Calculated properties

According to transition-state theory on optB88-vdW//r2SCAN+rVV10, the reaction [C2H3O2]* + Zr(NMe2)4 → NMe2* + [C2H3O2]Zr(NMe2)3 (Zr(NMe2)4 = tetrakis(dimethylamido)zirconium) at a full inhibitor layer of acetic acid (bound by AcOH + OH* → C2H3O2* + H2O; 3.4 per nm²) on amorphous SiO2 with 4.1 OH per nm² (1.45 nm² cell, gas at 10 Pa) (remark: not checked against measurements; from a constrained structure, not a true saddle; one patch of a glass that a learned potential made; the slab has a lower form; with estimated vibrations) has an activation energy for reaction out of the adsorbed state from the Arrhenius equation at 250 °C of 0.31 eV, a log10 of the first-order rate constant for reaction of the adsorbed species, in s⁻¹, at 250 °C of 10.1, a log10(k_−1/s⁻¹) for the reverse step at 250 °C of 5.2 and a log10 of the reaction probability per surface collision at 250 °C of -0.8.

According to transition-state theory on r2SCAN+rVV10, the reaction N-H* + TiI4 → N-TiI3* + HI on a-Si3N4 with 4.3 NH2/nm² and 4.3 NH/nm² (1.16 nm² cell, gas at 10 Pa) (remark: this method missed its lab check on sticking probabilities; its edge-sharing tetrahedra may be unusually reactive; one patch of a glass that a learned potential made; the slab has a lower form) has an activation energy for reaction out of the adsorbed state from the Arrhenius equation at 250 °C of 0.45 eV, a log10 of the pre-exponential factor for the reaction from the adsorbed state in s⁻¹ at 250 °C of 11.3, a log10 of the first-order rate constant for reaction of the adsorbed species, in s⁻¹, at 250 °C of 6.9 and a log10 of the reaction probability per surface collision at 250 °C of -0.2.

At the transition-state theory on ωB97M-V//r2SCAN+rVV10 level, the reaction [C5H7O2]* + HfCp2Cl2 → Cl* + [C5H7O2]Hf(C5H5)2Cl* (HfCp2Cl2 = dichlorobis(cyclopentadienyl)hafnium) at a full inhibitor layer of acetylacetone (enol) (bound by Hacac + OH* → C5H7O2* + H2O; 3.3 per nm²) on a-HfO2 with a surface OH coverage of 6.7 per nm² (1.19 nm² cell, gas at 10 Pa) (remark: not checked against measurements; from a constrained structure, not a true saddle; one patch of a glass that a learned potential made; with estimated vibrations) shows an activation energy for reaction out of the adsorbed state from the Arrhenius equation at 250 °C of 2.05 eV, a log10 of the first-order rate constant for reaction of the adsorbed species, in s⁻¹, at 250 °C of -6.3, a log10(k_−1/s⁻¹) for the reverse step at 250 °C of -0.4 and a log10 of the site-normalised forward rate (s⁻¹) at 250 °C, reverse step neglected of -13.1.

At the transition-state theory on r2SCAN+rVV10 level, the reaction Ru(acac)2(CO)2 → Ru(acac)2(CO)* + CO* (Ru(acac)2(CO)2 = bis(acetylacetonato)dicarbonylruthenium) at a full inhibitor layer of aniline (bound by aniline → C6H6N* + ½ H2; 1.9 per nm²), less one molecule per cell, on Ru(0001) (clean surface) (1.57 nm² cell, gas at 10 Pa) (remark: not checked against measurements; with estimated vibrations) shows an activation energy for reaction out of the adsorbed state from the Arrhenius equation at 250 °C of 0.15 eV, a log10 of the pre-exponential factor for the reaction from the adsorbed state in s⁻¹ at 250 °C of 13.1, a log10 of the first-order rate constant for reaction of the adsorbed species, in s⁻¹, at 250 °C of 11.7, a log10(k_−1/s⁻¹) for the reverse step at 250 °C of 7.3 and a log10 of the reaction probability per surface collision at 250 °C of 0.0.

According to transition-state theory on rev-vdW-DF2//r2SCAN+rVV10, the reaction CH3O3S* + H2 → MeSO3H + H* at a full inhibitor layer of methanesulfonic acid (bound by MeSO3H → CH3SO3* + ½ H2; 6.1 per nm²) on W(110) (clean surface) (1.48 nm² cell, gas at 10 Pa) (remark: r2SCAN+rVV10 missed its lab check on layers' densities and losses; a higher saddle may lie on the way) has an activation energy for reaction out of the adsorbed state from the Arrhenius equation at 250 °C of 1.08 eV, a log10 of the first-order rate constant for reaction of the adsorbed species, in s⁻¹, at 250 °C of 0.7, a log10(k_−1/s⁻¹) for the reverse step at 250 °C of 10.0 and a log10 of the reaction probability per surface collision at 250 °C of -12.2.